Calculated properties

exit-channel complex of the gas-phase Ti(CH<sub>3</sub>)Cl<sub>3</sub> + SiH<sub>2</sub>Cl<sub>2</sub> → Ti(SiHCl<sub>2</sub>)(CH<sub>3</sub>)Cl<sub>2</sub> + HCl silylation, spin-zero state by ωB97X-D3(BJ) → entropy at 298 K and 1 bar relative to the separated reactants -158.6 J/(mol K), C-Si distance (additional bond between the two reactants) 2.62 Å, C-Si Mayer bond order (additional bond between the two reactants) 0.15, total Hirshfeld charge on the first reactant's atoms -0.03 e
gas-phase adduct of Mo(CO)5 with HBr preceding oxidative addition to form MoHBr(CO)5, S = 0 by ωB97X-D3(BJ) → entropy at 298 K and 1 bar relative to the separated reactants -114.8 J/(mol K), total Hirshfeld charge on the first reactant's atoms -0.20 e
intermediate in the gas-phase exchange of ligands between WOF<sub>4</sub> and AlI<sub>3</sub> to give WOF<sub>3</sub>I and AlFI<sub>2</sub>, S = 0, old bonds retained and new bonds formed, not on the reaction path by ωB97X-D3(BJ) → entropy at 298 K and 1 bar relative to the separated reactants -171.0 J/(mol K), total Hirshfeld charge on the first reactant's atoms 0.04 e
entrance-channel complex of the gas-phase WH<sub>2</sub>Br<sub>3</sub> + BH<sub>3</sub> → WH<sub>3</sub>Br<sub>2</sub> + BH<sub>2</sub>Br exchange reaction, S = 1/2 by ωB97X-D3(BJ) → entropy at 298 K and 1 bar relative to the separated reactants -167.4 J/(mol K), W-B distance (additional bond between the two reactants) 2.11 Å, W-B Mayer bond order (additional bond between the two reactants) 0.61, W-H distance (additional bond between the two reactants) 1.92 Å, W-H Mayer bond order (additional bond between the two reactants) 0.32, H-B distance (additional bond between the two reactants) 1.29 Å
the reactant complex of the gas-phase reaction Ru(C2H5)Cp(CO)2 + Si(OH)(OSiH3)3 → Ru(OSi(OSiH3)3)Cp(CO)2 + C2H6, singlet; second reactant: a molecular model of a lone silanol; surface modeled: silica by ωB97X-D3(BJ) → entropy at 298 K and 1 bar relative to the separated reactants -205.2 J/(mol K), total Hirshfeld charge on the first reactant's atoms 0.10 e
reactant complex of the gas-phase protolysis Mo((CH3)3CN)2Cl2 + N2H4 → Mo((CH3)3CN)2(NH2NH)Cl + HCl, spin-zero state by ωB97X-D3(BJ) → entropy at 298 K and 1 bar relative to the separated reactants -173.3 J/(mol K), total Hirshfeld charge on the first reactant's atoms -0.18 e
pre-reaction complex of the gas-phase protolysis ScBr<sub>3</sub> + CH<sub>3</sub>SH → Sc(CH<sub>3</sub>S)Br<sub>2</sub> + HBr, spin-zero state by ωB97X-D3(BJ) → entropy at 298 K and 1 bar relative to the separated reactants -148.4 J/(mol K), total Hirshfeld charge on the first reactant's atoms -0.33 e
reactant complex of the gas-phase protolysis Cu(dmap)2 + HN(CH3)2 → Cu(N(CH3)2)(dmap) + Hdmap, doublet; Hdmap: 1-dimethylamino-2-propanol, dmap: 1-dimethylamino-2-propoxide by ωB97X-D3(BJ) → entropy at 298 K and 1 bar relative to the separated reactants -169.6 J/(mol K), total Hirshfeld charge on the first reactant's atoms -0.10 e, net spin population on the first reactant's atoms 0.98
product complex of the gas-phase reaction Hf(CH3)2Cp2 + SiCl(OSiH3)3 → Hf(CH3)2CpCl + Si(OSiH3)3(cyclo[CHCHCHCHCH]), singlet; second reactant: a molecular model of a chloride; surface modeled: silica by ωB97X-D3(BJ) → entropy at 298 K and 1 bar relative to the separated reactants -180.2 J/(mol K), total Hirshfeld charge on the first reactant's atoms 0.21 e
the reactant complex of the gas-phase abstraction Pt(CH3)2(cod) + NH2 → Pt(CH2)(CH3)(cod) + NH3, doublet; cod: 1,5-cyclooctadiene by ωB97X-D3(BJ) → entropy at 298 K and 1 bar relative to the separated reactants -142.2 J/(mol K), Pt-N distance (additional bond between the two reactants) 2.23 Å, Pt-N Mayer bond order (additional bond between the two reactants) 0.71, total Hirshfeld charge on the first reactant's atoms 0.18 e, net spin population on the first reactant's atoms 0.56
post-reaction complex of the ligand exchange ReCl<sub>5</sub> + SiH<sub>2</sub>Cl<sub>2</sub> → ReHCl<sub>4</sub> + SiHCl<sub>3</sub> in the gas phase, total spin 1 by ωB97X-D3(BJ) → entropy at 298 K and 1 bar relative to the separated reactants -151.4 J/(mol K), total Hirshfeld charge on the first reactant's atoms -0.12 e, net spin population on the first reactant's atoms 2.01
intermediate of the gas-phase ligand exchange MnCp2 + AlCl3 → MnCpCl + AlCpCl2, sextet, with both the old and the new bonds by ωB97X-D3(BJ) (remark: a ground state's spin is unsure) → entropy at 298 K and 1 bar relative to the separated reactants -172.2 J/(mol K)
the reactant complex of the gas-phase abstraction Ti(N(CH3)2)2Cl2 + SiH3 → Ti(N(CH3)2)2Cl + SiH3Cl, doublet by ωB97X-D3(BJ) → entropy at 298 K and 1 bar relative to the separated reactants -150.8 J/(mol K), Ti-Si distance (additional bond between the two reactants) 2.85 Å, Ti-Si Mayer bond order (additional bond between the two reactants) 0.35, total Hirshfeld charge on the first reactant's atoms 0.00 e, net spin population on the first reactant's atoms 0.39
entrance-channel complex of the gas-phase PtH(CH<sub>3</sub>)(CO)<sub>2</sub> + BH<sub>3</sub> → PtH<sub>2</sub>(CO)<sub>2</sub> + BH<sub>2</sub>CH<sub>3</sub> exchange reaction, spin-zero state by ωB97X-D3(BJ) → entropy at 298 K and 1 bar relative to the separated reactants -157.7 J/(mol K), Pt-B distance (additional bond between the two reactants) 2.29 Å, Pt-B Mayer bond order (additional bond between the two reactants) 0.26, H-B distance (additional bond between the two reactants) 1.29 Å, H-B Mayer bond order (additional bond between the two reactants) 0.63, total Hirshfeld charge on the first reactant's atoms 0.36 e
product complex of the gas-phase reaction CoCp2 + SiF(OSiH3)3 → CoCpF + Si(OSiH3)3(cyclo[CHCHCHCHCH]), doublet; second reactant: a molecular model of a fluoride; surface modeled: silica by ωB97X-D3(BJ) → entropy at 298 K and 1 bar relative to the separated reactants -200.2 J/(mol K), total Hirshfeld charge on the first reactant's atoms 0.32 e, net spin population on the first reactant's atoms 0.97
product complex of the gas-phase protolysis TaCp(CO)4 + CH3OH → Ta(CH3O)(CO)4 + CpH, spin-zero state by ωB97X-D3(BJ) → entropy at 298 K and 1 bar relative to the separated reactants -147.8 J/(mol K), total Hirshfeld charge on the first reactant's atoms 0.13 e